Calculations on an O atom (in C7H12HfNO2; bonded to H, O and Hf; donating an H bond to O) of the adsorbed product of the step O-Hf(C5H5)(NMe2)2* + H2O2 → O-Hf(C5H5)(NMe2)(OOH)* + HNMe2 (earlier: HfCp(NMe2)3 binds at O-H and loses NMe2 as HNMe2) on α-cristobalite SiO₂(101) slab with single (Q3) silanols at a coverage of 4.9 nm⁻² (coverage 0.61 × 10¹⁴ cm⁻²) with r2SCAN on r2SCAN+rVV10 geometries (remark: the product may have lower forms) yield a ground-state q_Bader(O) of -0.73 e.
With r²SCAN, we obtain for substitutional chlorine on the oxygen site (ClO) in corundum (aluminium oxide) (net charge +1 e) a 2-atom average of the O net atomic charge (Bader) at 4.0 Å from the defect center of -1.67 e.
Calculations on an O atom (in C9H17HfN2O3; bonded to 2 O) of the adsorbed product of the step O-Hf(C5H5)(NMe2)2* + O3 → O-Hf(NMe2)2(C5H5O3)* (earlier: HfCp(NMe2)3 binds at O-H and loses NMe2 as HNMe2) on hydroxylated (1̄11) face of monoclinic-phase HfO₂ bearing 2.3 terminal and 2.3 bridging OH groups per square nanometer (coverage 0.76 × 10¹⁴ cm⁻²) with r2SCAN on r2SCAN+rVV10 geometries (remark: the product may have lower forms; less sure, as electrons probably drifted into a level that the hole pulls down) yield an atoms-in-molecules (AIM) charge on O with the core vacancy present and its charge counted of 0.04 e and an extra electrons in the adsorbate's Bader volumes with the core hole relative to the ground state (overestimate of charge transfer) of 0.15.
Calculations on a tin–vacancy defect pair (SnIn–VZn) in indium gallium zinc oxide (InGaZnO₄) in P2/m, no. 10 (Ga and Zn ordered in rows, charge -1, on the In site with 6 O at 2.17 to 2.23 Å, atom: O with 1 Sn at 2.02 Å and 2 In at 2.12 to 2.13 Å, 2.0 Å from the defect) with r²SCAN yield an O Bader charge q (ground state) of -1.22 e and a defect-induced change in the Bader charge on oxygen of 0.06 e.
Calculations on Cu on Zr's site in monoclinic ZrO2 in P21/c (charge -3) with r²SCAN yield an O Bader charge (one atom, 1.9 Å from the defect center) of -1.25 e, an O QTAIM charge (single atom, 2.0 Å from the defect centre, lower-valued of 2 site types there) of -1.32 e, a partial charge q from Bader analysis of one O atom 2.0 Å away from the defect center, the higher in signed value of 2 types there of -1.26 e, an O Bader charge (one atom, 2.5 Å from the defect center) of -1.33 e, an O QTAIM charge (single atom, 2.9 Å from the defect centre, lower-valued of 2 site types there) of -1.30 e and a partial charge q from Bader analysis of one O atom 2.9 Å away from the defect center, the higher in signed value of 2 types there of -1.24 e.